Compound, Space group, System, Functional, Remark, Result
monoclinic MoPb3O6, "C2/m, No. 12", "biaxial ε∥ = -1%, (001) plane", DFT-PBEsol, -, V/N 15.0 Å³/atom
monoclinic Cu2UP2O10, "C2/m, No. 12", -, PET-OMat-S (machine-learned potential), -, arithmetic mean of the Voigt and Reuss shear moduli 34.90 GPa; E_VRH 92.83 GPa; Poisson's ratio (Hill) 0.330; longitudinal sound speed in the polycrystalline material 5.360 km/s; vt (polycrystal) 2.700 km/s; elastic Debye temperature θD 377.8 K
trigonal In4NPAs2, "P3m1, No. 156", under an applied pressure of 2 GPa, DFT-r2SCAN, -, volumetric change -2.697 %
monoclinic NbLi3O4, "P2/c, No. 13", -, DFT-HSE06, -, E_form -2.55 eV per atom
CaIrO3-type MgSiO3, -, "-3% equibiaxial strain in (001), other strain components zero", PET-OMAD-S (machine-learned potential), -, strain-induced change in total energy 26.81 meV atom⁻¹; mean in-plane stress σ∥ (positive = tensile) -18.89 GPa
Hf2CdC, Cmcm, -, PET-OMAD-S (machine-learned potential), -, bulk modulus K 119 GPa
trigonal EuZn2Sb2, "P-3m1, No. 164", -, DFT-r2SCAN, -, V/N 26.4 Å³/atom
orthorhombic CdLi2Co6Si3, "Cmmm, No. 65", -, DFT-HSE06, "doubtful: a missing or small moment may come from starting with too little spin, or none", electronic density of states near the Fermi level (within about 0.4 eV) 0.235 states/eV per atom